With r2SCAN, we obtain for BeWN<sub>2</sub> (beryllium tungsten nitride) (R3m) a mean atomic volume of 8.9 Å3/atom.
With r2SCAN+U, we obtain for CuCd<sub>3</sub>O<sub>4</sub> (copper cadmium oxide) (Pm) a mean atomic volume of 14.5 Å3/atom.
Calculations on a (100)-oriented surface of MgOs<sub>2</sub>O<sub>6</sub> (magnesium osmium oxide) (P4<sub>2</sub>/mnm) with r2SCAN yield a surface energy γ of 1.54 J/m2.
Calculations on Ti<sub>2</sub>Ni<sub>4</sub>P<sub>3</sub> (titanium nickel phosphide) (P-62m) with PET-MAD, harmonic, on a structure that the potential relaxed and DFT didn't yield a MLIP-predicted lowest ω<sub>opt</sub>(Γ) (< 0 if imaginary) of 94 1/cm, a highest zone-centre mode wavenumber from an ML force field neglecting LO/TO splitting of 508 1/cm, a minimum phonon frequency over cell-doubling q-points with a machine-learned interatomic potential (negative values denote imaginary frequencies) of 54 1/cm, a most negative phonon frequency (MLIP, 0 if no imaginary modes) of 0 1/cm, a MLIP maximum phonon frequency of 508 1/cm and an average phonon frequency from a machine-learning interatomic potential of 241 1/cm.